Calculated properties

We ran scalar-relativistic r2SCAN on an isolated neutral Ne–Ta atom pair (lowest state identified, negative values mean the tantalum end is negative) and found that its dipole moment with the atoms 2 Å apart is -1.89 D, its dipole moment with the atoms 2.2 Å apart is -1.64 D, its dipole moment with the atoms 2.4 Å apart is -1.35 D, its dipole moment with the atoms 2.6 Å apart is -1.05 D, its dipole moment with the atoms 2.8 Å apart is -0.79 D and its dipole moment with the atoms 3 Å apart is -0.57 D.
We ran rev-vdW-DF2//r2SCAN+rVV10 on TiCl4 adsorbed on methylated amorphous SiO₂ with 2.8 × 10¹⁴ Si-CH₃/cm² and 1.4 × 10¹⁴ OH/cm² (SiOCH model) (in-plane cell area 1.45 nm²) (remark: not checked against measurements; one patch of a glass that a learned potential made; the slab may have a lower form) and found that its adsorption energy of the intact molecule, negative when bound is -0.43 eV.
When the gas-phase dissociative ionization e⁻ + SnCl3(OEt) → SnCl3 + OEt⁺ (rearranged) + 2 e⁻ is calculated with ωB97M-V//ωB97X-D3(BJ) (remark: not checked against measurements), the Eth (thermochemical, 0 K) is 9.31 eV.
We ran rev-vdW-DF2 on r2SCAN+rVV10 geometries on the reaction B-O + NH3 → B-NH2 + H-O of one molecule with one B-O bond in BSG (Si₃₀B₈O₇₂, B:Si = 4:15) (averaged over 3 representative bonds) (remark: barely checked against measurements; the glass is a bond-switching model; probably about 0.2 eV too low, to judge by coupled cluster on molecules) and found that its TS energy (relative to the isolated molecule and bare glass) is 0.76 eV.
We ran DFT-HSE06 on interstitial zirconium (Zrᵢ) in diamond cubic elemental silicon (charge +2, spin 1, about C3v symmetry, nucleus: Si with 4 Si at 2.35 to 2.36 Å, 5.97 Å from the atom with the most spin, mean of 3 alike) (remark: the isotropic part lacks core polarization) and found that its ²⁹Si principal hyperfine coupling constant (smallest in magnitude) is -5.34 MHz, its ²⁹Si hyperfine parameter A2 (principal values ordered by magnitude) is -5.38 MHz and its ²⁹Si A-tensor eigenvalue of greatest magnitude is -6.23 MHz.
When a freestanding [101̄0]-oriented nanowire, 1.65 nm in diameter, of osmium (P6₃/mmc) (72 atoms per period) is calculated with DFT-r2SCAN, the average relaxation-induced bond strain with respect to the ideal as-cut geometry is -1.1 % and the greatest width of the nanowire between atomic centres is 15.6 angstrom.
We ran unimolecular rate theory on CCSD(T)//PBE0-D3(BJ) on gaseous CH3NC(CH3)NCO (10 Pa diluted in 100 Pa N₂) (remark: the same calculation in ωB97M-V missed its lab check on main-group rates; faster routes may be missing) and found that its log10(k_tot/s⁻¹) for one-step unimolecular decomposition at 100 °C is -11.6, its log10(k_tot/s⁻¹) for one-step unimolecular decomposition at 200 °C is -6.1, its log10(k_tot/s⁻¹) for one-step unimolecular decomposition at 300 °C is -2.6, its log10(k_tot/s⁻¹) for one-step unimolecular decomposition at 400 °C is -0.1 and its temperature for a total one-step unimolecular decomposition rate of 0.01 s⁻¹ is 320 °C.
When interstitial H in 2H-MoS2 (P63/mmc) (2H polytype, at the measured lattice, charge -1, Cs symmetry, local vibrational mode: the 3rd highest of 3, a bend or wag of H across its bond to S) is calculated with DFT-r2SCAN, the vibrational frequency in the harmonic approximation is 655 1/cm and the harmonic frequency with ³⁴S substituted for ³²S at a site 1.43 Å from the defect's H is 655 1/cm.
We ran binary-encounter-Bethe (BEB) theory on Hartree-Fock orbitals with an ωB97M-V threshold on gaseous SiCl2(NHtBu) (name: (tert-butylamido)dichlorosilicon) (remark: not checked against measurements) and found that its total ionisation cross section σ_ion for 50 eV electrons is 19.9 Å², its total ionisation cross section σ_ion for 70 eV electrons is 21.1 Å², its total ionisation cross section σ_ion for 100 eV electrons is 20.5 Å², its total ionisation cross section σ_ion for 200 eV electrons is 16.1 Å², its total ionisation cross section σ_ion for 500 eV electrons is 9.36 Å² and its total ionisation cross section σ_ion for 1000 eV electrons is 5.65 Å².
We ran rev-vdW-DF2 on CHC* → CH* + C* on O/Ru(0001) (O precoverage = 3.9 nm⁻²) (slab cell with a surface area of 1.02 nm²) and found that its carbon–carbon distance in the transition structure (bond being broken) is 2.16 angstrom, its magnitude of the TS imaginary frequency with the slab atoms held fixed is 252 1/cm, its q_Bader(ads) at the TS is -0.90 e and its ZPE(TS) − ZPE(reactant state) is -0.05 eV.
We ran HSE06 on r2SCAN+rVV10 geometries on antipolar o-HfO₂ (Pbca) with 18.8% La cation substitution compensated by 4.69% vacancies on the O sublattice (zero pressure, one Hf₂₆La₆O₆₁ SQS) (remark: not checked against measurements; the antipolar phase is strongly distorted) and found that its computed electronic band gap (counting any defect levels) is 5.1 eV.
We ran PBE0-D3(BJ)//ωB97X-D3(BJ) on the gas-phase dissociative electron attachment e⁻ + TaCl4(StBu) → TaCl3(StBu)⁻ + Cl (remark: not checked against measurements) and found that its Eth (thermochemical, 0 K) is 1.99 eV.
When polar orthorhombic (Pca21) ZrO₂ with Ge on 6.25% of the cation sites (epitaxially strained to the (111) plane of the polar phase at +1% biaxial strain, in its own lowest-energy orientation, single Zr₃₀Ge₂O₆₄ SQS) is calculated with DFT-PBEsol (remark: not checked against measurements), the relative energy (polar Pca2_1 film = 0) is 0.0 meV per formula unit.
When the reaction PH3(g) → PH2* + H* (dissociative adsorption) at the two atoms of one dimer (bare Si and bare Si) on clean Si(001)-2×1, with one Ga atom in the nearest like top site that isn't bonded to the site (2.36 nm² cell) is calculated with rev-vdW-DF2//r2SCAN+rVV10 (remark: not checked against measurements), the reaction energy with the separated reactants as the zero of energy, to the product is -2.13 eV.
We ran rev-vdW-DF2 on the surface step CH₃CH₂CH₂CH₂(ads) → CH₃CH₂CH₂CH(ads) + H(ads) on CsCl-structured RuSi(110) with mixed Ru/Si termination and found that its r(C···H) of the scissile bond in the transition structure is 1.62 angstrom, its magnitude of the TS imaginary frequency with the slab atoms held fixed is 766 1/cm, its q_Bader(ads) at the TS is -0.81 e and its ZPE(TS) − ZPE(reactant state) is -0.12 eV.
When the loss of one H atom from adsorbed SiH₄ to the Mo(110) surface, leaving SiH₃* and H*, at a chlorine precoverage of 8.9 atoms per nm² (slab cell with a surface area of 1.12 nm²) is calculated with harmonic transition-state theory on optB88-vdW//rev-vdW-DF2 (remark: the same calculation in rev-vdW-DF2 missed its lab check on clean surfaces' barriers; an adsorbed state may be short-lived; it may split as it lands; the layer rearranges into a higher form than its reference, and a lower one may exist; the barrier may be far too high, as the top wasn't joined to the reactant; getting through the layer probably has a higher barrier; no saddle, as the path falls straight to the products), the log10 kf(200 °C) in s⁻¹ is 3.5, the log10 kf(300 °C) in s⁻¹ is 4.6 and the log10 kf(400 °C) in s⁻¹ is 5.4.